Simulation summary

## 3C-SiC, Mg substitutional on Si (MgSi), 3C polytype, charge 0, spin 1, about C3v symmetry, nucleus: Si with 4 C at 1.86 to 1.89 Å, 1.86 Å from the atom with the most spin, mean of 6 alike
r2SCAN on HSE06 geometries results
remark: the isotropic part lacks core polarization
isotropic ²⁹Si hyperfine coupling a: 10.3 MHz
axial ²⁹Si hyperfine coupling b (A∥ = a + 2b): -0.59 MHz

## beta-Si3N4 (space group P63/m), Rh on Si's site, charge 0, spin 1/2, about Cs symmetry, nucleus: Si with 4 N at 1.69 to 1.74 Å, 3.13 Å from the atom with the most spin, mean of 2 alike
r2SCAN on HSE06 geometries results
remark: the isotropic part lacks core polarization
isotropic ²⁹Si hyperfine coupling a: -22.1 MHz
axial ²⁹Si hyperfine coupling b (A∥ = a + 2b): -1.73 MHz

## diamond cubic Si (space group Fd-3m), Pt on Si's site next to interstitial Li, charge 0, spin 1/2, about C1 symmetry, nucleus: Si with 4 Si at 2.35 to 2.36 Å, 5.96 Å from the atom with the most spin, mean of 2 alike
DD-PBE0 on HSE06 geometries results
remark: the ground state is unsure; the isotropic part lacks core polarization
isotropic ²⁹Si hyperfine coupling a: -25.5 MHz
axial ²⁹Si hyperfine coupling b (A∥ = a + 2b): -4.01 MHz

## sinoite (Si2N2O), C–N defect pair (CN–NO), charge +1, spin 1/2, about C1 symmetry, nucleus: Si with 1 O at 1.62 Å and 3 N at 1.72 to 1.76 Å, 5.57 Å from the atom with the most spin
hybrid DFT (HSE06) results
remark: the isotropic part lacks core polarization
isotropic ²⁹Si hyperfine coupling a: -7.73 MHz
axial ²⁹Si hyperfine coupling b (A∥ = a + 2b): -0.89 MHz

## zinc-blende Si0.5Ge0.5, Mn in an interstitial position (Mn_i), an ordered alloy, charge +1, spin 2, about C3v symmetry, nucleus: Si with 4 Ge at 2.39 to 2.40 Å, 4.61 Å from the atom with the most spin, mean of 6 alike
r2SCAN on HSE06 geometries results
remark: the isotropic part lacks core polarization
isotropic ²⁹Si hyperfine coupling a: -3.05 MHz
axial ²⁹Si hyperfine coupling b (A∥ = a + 2b): -0.30 MHz

## zircon-type HfSiO4, Mn substitutional on Hf (MnHf), charge +1, spin 2, about Cs symmetry, nucleus: Si with 4 O at 1.59 to 1.64 Å, 2.64 Å from the atom with the most spin
PBEsol on HSE06 geometries results
remark: the ground state is unsure; the isotropic part lacks core polarization
isotropic ²⁹Si hyperfine coupling a: -3.36 MHz
axial ²⁹Si hyperfine coupling b (A∥ = a + 2b): -0.76 MHz